Simulation summary

transition-state theory on HSE06-D3(BJ)//r²SCAN+rVV10 predicts that the reaction [C4H12NSi]* + Ru(dmbd)(CO)3 → [C4H12NSi]Ru(dmbd)(CO)2* + CO (Ru(dmbd)(CO)3 = tricarbonyl(2,3-dimethylbutadiene)ruthenium) at a full inhibitor layer of bis(dimethylamino)dimethylsilane (bound by SiMe2(NMe2)2 + H* → SiC4H12N* + C2H7N; 2.1 per nm²), less one molecule per cell, on a-SiO2 with a surface OH coverage of 4.1 per nm² (1.45 nm² cell, gas at 10 Pa) (remark: not checked against measurements; a higher saddle may lie on the way; an unconfirmed saddle; one patch of a glass that a learned potential made; the reference layer relaxed to a lower form; the slab has a lower form; with estimated vibrations) has an Arrhenius parameter Ea for the rate constant from the adsorbed state at 250 °C of 2.06 eV, a lg(k/s⁻¹) for the reaction starting from the adsorbed state, 250 °C of -8.8, a log10 of the rate constant of the reverse reaction in s⁻¹ at 250 °C of 6.9 and a log10 of the reactive sticking coefficient at 250 °C of -21.4.
transition-state theory on HSE06-D3(BJ)//r²SCAN+rVV10 predicts that the reaction N-H* + RuCp2 → N-Ru(C5H5)* + CpH (RuCp2 = bis(cyclopentadienyl)ruthenium) at a full inhibitor layer of butanal (bound by butanal → C4H8O*; 0.9 per nm²) on amorphous Si3N4, surface groups: 4.3 NH2/nm² + 4.3 NH/nm² (1.16 nm² cell, gas at 10 Pa) (remark: not checked against measurements; its edge-sharing tetrahedra may be unusually reactive; one patch of a glass that a learned potential made; the slab has a lower form; with estimated vibrations) has an Arrhenius parameter Ea for the rate constant from the adsorbed state at 250 °C of 2.56 eV, a lg(k/s⁻¹) for the reaction starting from the adsorbed state, 250 °C of -12.9, a log10 of the rate constant of the reverse reaction in s⁻¹ at 250 °C of 7.4, an Arrhenius activation energy for product desorption into the gas phase at 250 °C of 0.97 eV, a log10 k in s⁻¹ for the product desorption step at 250 °C of 9.0 and a log10 of the reactive sticking coefficient at 250 °C of -20.7.